DFT results

- wurtzite GaN (P6<sub>3</sub>mc), Li<sub>Ga</sub>–Ge<sub>Ga</sub> pair, charge +1, spin 1, about C1 symmetry, nucleus: Ga with 4 N at 1.93 to 1.95 Å, 1.95 Å from the atom with the most spin: HSE (remark: the isotropic part lacks core polarization) smallest-magnitude principal value of the ⁶⁹Ga hyperfine tensor -49.0 MHz, intermediate-magnitude principal value of the ⁶⁹Ga hyperfine tensor -50.3 MHz, gallium-69 hyperfine parameter along the principal axis of strongest coupling -51.6 MHz
- beta-Ga2O3 (C2/m), C on O's site next to Sn on Ga's site, charge 0, spin 1/2, on the Ga site with 6 O at a mean 2.00 Å and the O site with 3 Ga at a mean 1.87 Å, about Cs symmetry, nucleus: Ga with 3 O at 1.86 to 1.89 Å and 1 C at 1.87 Å, 1.87 Å from the atom with the most spin, mean of 2 alike: HSE (remark: this charge is never the stable one; the isotropic part lacks core polarization) smallest-magnitude principal value of the ⁶⁹Ga hyperfine tensor -159 MHz, intermediate-magnitude principal value of the ⁶⁹Ga hyperfine tensor -174 MHz, gallium-69 hyperfine parameter along the principal axis of strongest coupling -178 MHz